{"compound": "amorphous phase of In-Ga-Zn-O with 1:1:4 cation stoichiometry", "system": "Zn atom (neighbours O at 2.01, 2.05 and 2.13 Å; H at 1.64 Å; nearest metal Zn at 2.79 Å; 1.64 Å from the defect) at an O vacancy with one H 2.3 Å away (charge 0; as H on metal; the missing O was bonded to 1 In and 3 Zn; the metals nearest to the vacant site are Zn at 1.7 Å, Zn at 1.8 Å, Zn at 1.8 Å, In at 2.3 Å and Ga at 3.6 Å)", "method": "LAK on r2SCAN geometries", "remark": "not checked against measurements; a learned potential made the glass; it may ionize in a larger cell; the isotropic part lacks core polarization; this form is never the stable one in HSE06", "isotropic ⁶⁷Zn hyperfine coupling [MHz]": -29.6, "principal ⁶⁷Zn hyperfine value (smallest in size) [MHz]": -23.4, "principal ⁶⁷Zn hyperfine value (middle in size) [MHz]": -30.6, "principal ⁶⁷Zn hyperfine value (largest in size) [MHz]": -34.9}
{"compound": "amorphous gallium-zinc oxide (5:1 Ga:Zn)", "system": "Zn atom (neighbours O at 1.93, 1.99, 2.00, 2.18 and 2.33 Å; nearest metal Ga at 2.97 Å; 5.13 Å from the defect) at an O vacancy (charge +1; the missing O was bonded to 3 Ga; nearest metals Ga at 1.9 Å, Ga at 2.1 Å, Ga at 2.9 Å, Ga at 3.0 Å and Zn at 3.5 Å)", "method": "DFT (r2SCAN)", "remark": "not checked against measurements; a learned potential made the glass; the isotropic part lacks core polarization; this form is never the stable one in HSE06", "isotropic ⁶⁷Zn hyperfine coupling [MHz]": 13.4, "principal ⁶⁷Zn hyperfine value (smallest in size) [MHz]": 12.6, "principal ⁶⁷Zn hyperfine value (middle in size) [MHz]": 12.8, "principal ⁶⁷Zn hyperfine value (largest in size) [MHz]": 14.7}
{"compound": "amorphous phase of In-Ga-Zn-O with 2:1:3 cation stoichiometry", "system": "Zn atom (neighbours O at 1.94, 1.95, 1.97 and 2.06 Å; nearest metal In at 3.06 Å; 2.56 Å from the defect) at an O vacancy with one H 2.1 Å away (charge 0; as H on metal; the missing O was bonded to 2 In, 1 Ga and 1 Zn; the metals nearest to the vacant site are In at 1.7 Å, In at 1.8 Å, Ga at 2.5 Å, Zn at 2.6 Å and Zn at 3.2 Å)", "method": "HSE06 on r2SCAN geometries", "remark": "not checked against measurements; a learned potential made the glass; the isotropic part lacks core polarization; this form is never the stable one in HSE06", "isotropic ⁶⁷Zn hyperfine coupling [MHz]": -7.0, "principal ⁶⁷Zn hyperfine value (smallest in size) [MHz]": -5.9, "principal ⁶⁷Zn hyperfine value (middle in size) [MHz]": -7.5, "principal ⁶⁷Zn hyperfine value (largest in size) [MHz]": -7.6}
{"compound": "amorphous phase of In-Ga-Zn-O with 3:2:1 cation stoichiometry", "system": "Zn atom (neighbours O at 1.92, 2.00, 2.01 and 2.05 Å; nearest metal Ga at 2.99 Å; 2.05 Å from the defect) at an O vacancy with one H 3.4 Å away (charge 0; as H on metal; the missing O was bonded to 1 Ga and 3 Zn; the metals nearest to the vacant site are Zn at 1.7 Å, Ga at 1.8 Å, Zn at 2.0 Å, In at 3.2 Å and Ga at 3.5 Å)", "method": "LAK on r2SCAN geometries", "remark": "not checked against measurements; a learned potential made the glass; the isotropic part lacks core polarization; this form is never the stable one in HSE06", "isotropic ⁶⁷Zn hyperfine coupling [MHz]": -10.4, "principal ⁶⁷Zn hyperfine value (smallest in size) [MHz]": -9.5, "principal ⁶⁷Zn hyperfine value (middle in size) [MHz]": -9.8, "principal ⁶⁷Zn hyperfine value (largest in size) [MHz]": -11.8}
{"compound": "amorphous Ga-Zn oxide (Ga:Zn = 1:5)", "system": "Zn atom (neighbours O at 1.90 and 1.92 Å; H at 1.65 Å; nearest metal Ga at 2.57 Å; 1.56 Å from the defect) at an O vacancy holding one H (charge 0; as H on metal; the missing O was bonded to 1 Ga and 2 Zn; nearest metals Zn at 1.6 Å, Ga at 1.9 Å, Zn at 1.9 Å, Zn at 3.1 Å and Zn at 3.5 Å)", "method": "LAK on r2SCAN geometries", "remark": "not checked against measurements; a learned potential made the glass; it may ionize in a larger cell; the isotropic part lacks core polarization; this form is never the stable one in HSE06", "isotropic ⁶⁷Zn hyperfine coupling [MHz]": 6.5, "principal ⁶⁷Zn hyperfine value (smallest in size) [MHz]": -0.7, "principal ⁶⁷Zn hyperfine value (middle in size) [MHz]": -7.3, "principal ⁶⁷Zn hyperfine value (largest in size) [MHz]": 27.4}
{"compound": "amorphous phase of In-Ga-Zn-O with 4:2:3 cation stoichiometry", "system": "Zn atom (neighbours O at 1.92, 2.01 and 2.14 Å; nearest metal Zn at 2.68 Å; 3.04 Å from the defect) with the most spin in its sphere at an O vacancy holding one H (charge 0; as H on metal; the missing O was bonded to 3 In; nearest metals In at 2.0 Å, In at 2.0 Å, In at 2.3 Å, Zn at 2.8 Å and Zn at 3.0 Å)", "method": "DFT (r2SCAN)", "remark": "not checked against measurements; a learned potential made the glass; it may ionize in a larger cell; the isotropic part lacks core polarization; this form is never the stable one in HSE06", "isotropic ⁶⁷Zn hyperfine coupling [MHz]": 532, "principal ⁶⁷Zn hyperfine value (smallest in size) [MHz]": 521, "principal ⁶⁷Zn hyperfine value (middle in size) [MHz]": 522, "principal ⁶⁷Zn hyperfine value (largest in size) [MHz]": 552}
{"compound": "amorphous phase of In-Ga-Zn-O with 1:3:6 cation stoichiometry", "system": "Zn atom (neighbours O at 1.88, 1.93 and 2.00 Å; nearest metal Zn at 2.63 Å; 1.56 Å from the defect) at an O vacancy with one H 4.0 Å away (charge 0; as H on metal; the missing O was bonded to 1 Ga and 3 Zn; the metals nearest to the vacant site are Zn at 1.6 Å, Zn at 1.7 Å, Zn at 1.8 Å, Zn at 3.5 Å and Zn at 3.5 Å)", "method": "LAK on r2SCAN geometries", "remark": "not checked against measurements; a learned potential made the glass; the isotropic part lacks core polarization; this form is never the stable one in HSE06", "isotropic ⁶⁷Zn hyperfine coupling [MHz]": 44.9, "principal ⁶⁷Zn hyperfine value (smallest in size) [MHz]": 31.8, "principal ⁶⁷Zn hyperfine value (middle in size) [MHz]": 40.6, "principal ⁶⁷Zn hyperfine value (largest in size) [MHz]": 62.2}
{"compound": "amorphous In-Ga-Zn oxide (In:Ga:Zn = 2:1:2)", "system": "Zn atom (neighbours O at 1.98, 1.99, 2.06 and 2.08 Å; nearest metal Zn at 2.82 Å; 4.18 Å from the defect) at an O vacancy with one H 3.8 Å away (charge 0; as H on metal; the missing O was bonded to 2 In and 1 Zn; the metals nearest to the vacant site are Zn at 1.6 Å, Ga at 1.8 Å, Zn at 2.2 Å, Zn at 3.1 Å and In at 3.1 Å)", "method": "DFT (r2SCAN)", "remark": "not checked against measurements; a learned potential made the glass; the isotropic part lacks core polarization; this form is never the stable one in HSE06", "isotropic ⁶⁷Zn hyperfine coupling [MHz]": 25.7, "principal ⁶⁷Zn hyperfine value (smallest in size) [MHz]": 24.9, "principal ⁶⁷Zn hyperfine value (middle in size) [MHz]": 25.1, "principal ⁶⁷Zn hyperfine value (largest in size) [MHz]": 27.2}